{"formula": "rhombohedral Sc₃Hf₅N₈ (scandium hafnium nitride)", "sg": "R3̄m, rhombohedral", "xc": "r2SCAN meta-GGA", "field gradient Vzz (Sc) [×10²¹ V/m²]": 0.02}
{"formula": "tetragonal TaNi₄P₂ (tantalum nickel phosphide)", "sg": "P4₂/mnm, tetragonal", "xc": "r2SCAN meta-GGA", "field gradient Vzz (Ta) [×10²¹ V/m²]": -13.3, "field gradient's asymmetry (Ta)": 0.76, "quadrupole coupling size (Ta) [MHz]": 1016, "highest NQR line (Ta) [MHz]": 204, "field gradient Vzz (Ni) [×10²¹ V/m²]": -4.00, "field gradient's asymmetry (Ni)": 0.61}
{"formula": "hexagonal ordered Cs₀.₅Rb₂Na₀.₅Bi", "sg": "P6̄m2, hexagonal", "xc": "r²SCAN+rVV10", "field gradient Vzz (Cs) [×10²¹ V/m²]": 16.4, "field gradient's asymmetry (Cs)": 0.00, "quadrupole coupling size (Cs) [MHz]": 1.36, "highest NQR line (Cs) [MHz]": 0.291, "field gradient Vzz (Na) [×10²¹ V/m²]": 1.18, "field gradient's asymmetry (Na)": 0.00}
{"formula": "tetragonal HfGeMoO₆", "sg": "P4₂nm, tetragonal", "xc": "r²SCAN+U", "field gradient Vzz (Hf) [×10²¹ V/m²]": 16.0, "field gradient's asymmetry (Hf)": 0.10, "quadrupole coupling size (Hf) [MHz]": 1307, "highest NQR line (Hf) [MHz]": 280, "field gradient Vzz (Ge) [×10²¹ V/m²]": 1.75, "field gradient's asymmetry (Ge)": 0.17}
{"formula": "YCo3C", "sg": "Pm-3m", "xc": "r2SCAN meta-GGA", "field gradient Vzz (Y) [×10²¹ V/m²]": 0.00, "field gradient Vzz (Co) [×10²¹ V/m²]": -4.56, "field gradient's asymmetry (Co)": 0.00, "quadrupole coupling size (Co) [MHz]": 46.3, "highest NQR line (Co) [MHz]": 9.91, "field gradient Vzz (C) [×10²¹ V/m²]": 0.00}
{"formula": "Zr5Fe4Rh", "sg": "P4/mmm", "xc": "r2SCAN meta-GGA", "field gradient Vzz (Rh) [×10²¹ V/m²]": -4.11, "field gradient's asymmetry (Rh)": 0.00}
{"formula": "cubic Sc-Fe-Al compound Sc₁₂Fe₆Al", "sg": "Im3̄, cubic", "xc": "r2SCAN meta-GGA", "field gradient Vzz (Sc) [×10²¹ V/m²]": -2.75, "field gradient's asymmetry (Sc)": 0.17, "quadrupole coupling size (Sc) [MHz]": 14.6, "highest NQR line (Sc) [MHz]": 3.13, "field gradient Vzz (Fe) [×10²¹ V/m²]": -5.24, "field gradient's asymmetry (Fe)": 0.45}
{"formula": "YSb3S6", "sg": "P21/m", "xc": "r²SCAN+rVV10", "field gradient Vzz (Y) [×10²¹ V/m²]": 1.62, "field gradient's asymmetry (Y)": 0.22}
{"formula": "tetragonal La-Au-Al-Sn compound LaAu₂AlSn", "sg": "P4/nmm, tetragonal", "xc": "r2SCAN meta-GGA", "field gradient Vzz (La) [×10²¹ V/m²]": 3.95, "field gradient's asymmetry (La)": 0.00, "quadrupole coupling size (La) [MHz]": 19.7, "highest NQR line (La) [MHz]": 4.22, "field gradient Vzz (Al) [×10²¹ V/m²]": -0.79, "field gradient's asymmetry (Al)": 0.00}
{"formula": "tetragonal HfGeSe", "sg": "P4/nmm, tetragonal", "xc": "r2SCAN meta-GGA", "field gradient Vzz (Hf) [×10²¹ V/m²]": -6.44, "field gradient's asymmetry (Hf)": 0.00, "quadrupole coupling size (Hf) [MHz]": 525, "highest NQR line (Hf) [MHz]": 113, "field gradient Vzz (Ge) [×10²¹ V/m²]": -14.5, "field gradient's asymmetry (Ge)": 0.00}
{"formula": "rhombohedral RbZn₂BO₃Cl₂", "sg": "R32, rhombohedral", "xc": "r2SCAN meta-GGA", "field gradient Vzz (O) [×10²¹ V/m²]": -6.24, "field gradient's asymmetry (O)": 0.92, "quadrupole coupling size (O) [MHz]": 3.86, "highest NQR line (O) [MHz]": 1.04, "field gradient Vzz (Cl) [×10²¹ V/m²]": 9.68, "field gradient's asymmetry (Cl)": 0.00}
{"formula": "monoclinic K₄GaBr₇ (potassium gallium bromide)", "sg": "C2, monoclinic", "xc": "r²SCAN+rVV10", "field gradient Vzz (Ga) [×10²¹ V/m²]": 10.9, "field gradient's asymmetry (Ga)": 0.04, "quadrupole coupling size (Ga) [MHz]": 45.1, "highest NQR line (Ga) [MHz]": 22.6}
{"formula": "tetragonal BaSr₂CoO₅ (barium strontium cobalt oxide)", "sg": "I4/mcm, tetragonal", "xc": "r²SCAN+U", "field gradient Vzz (Ba) [×10²¹ V/m²]": -9.87, "field gradient's asymmetry (Ba)": 0.00, "quadrupole coupling size (Ba) [MHz]": 56.3, "highest NQR line (Ba) [MHz]": 28.2, "field gradient Vzz (Sr) [×10²¹ V/m²]": -7.62, "field gradient's asymmetry (Sr)": 0.27}
{"formula": "tetragonal ZnYPO", "sg": "P4/nmm, tetragonal", "xc": "r2SCAN meta-GGA", "field gradient Vzz (Y) [×10²¹ V/m²]": 8.12, "field gradient's asymmetry (Y)": 0.00, "field gradient Vzz (Zn) [×10²¹ V/m²]": -0.69, "field gradient's asymmetry (Zn)": 0.00, "quadrupole coupling size (Zn) [MHz]": 2.04, "highest NQR line (Zn) [MHz]": 0.613}
{"formula": "Sr2PbTiO6", "sg": "P21/c", "xc": "r2SCAN meta-GGA", "field gradient Vzz (Ti) [×10²¹ V/m²]": 0.29, "field gradient's asymmetry (Ti)": 0.56, "quadrupole coupling size (Ti) [MHz]": 1.72, "highest NQR line (Ti) [MHz]": 0.356}
{"formula": "AsTe2", "sg": "Pnma", "xc": "r²SCAN+rVV10", "field gradient Vzz (As) [×10²¹ V/m²]": -7.76, "field gradient's asymmetry (As)": 0.21, "quadrupole coupling size (As) [MHz]": 58.4, "highest NQR line (As) [MHz]": 29.4}